bare amorphous InGaZnO4, surface In atom (bonded to 4 O, and to Cl of the adsorbate; 1.1 Å below the adsorbate-free surface's top heavy atom) beside intact adsorbed AlCl3, coverage 0.86 per nm² | PBEsol ΔSCF on r2SCAN+rVV10 geometries (remark: its lab check passed, but had no case like this; one small patch, and a learned potential made the glass) | In 3d5/2 binding energy shift relative to the substrate peak 0.18 eV